Computed values

At the rev-vdW-DF2 level, H atom transfer from adsorbed MoO(OH)Br2 to the Si-terminated Mo3Si(110) surface, leaving MoO2Br2* shows a O-H distance in the transition state (breaking bond) of 1.30 Å, a magnitude of the transition state's imaginary frequency (rigid slab) of 1430 cm-1, a net Bader charge on the adsorbate in the transition state of -2.50 e and a zero-point correction to the forward barrier of -0.20 eV.
At the rev-vdW-DF2 level, the surface step HCOOH* + Br* → HCOO* + HBr* on the (110) face of molybdenum shows a O-H distance in the transition state (breaking bond) of 1.76 Å, a H-Br distance in the transition state (forming bond) of 1.53 Å, a magnitude of the transition state's imaginary frequency (rigid slab) of 76 cm-1, a net Bader charge on the adsorbate in the transition state of -1.35 e and a zero-point correction to the forward barrier of -0.14 eV.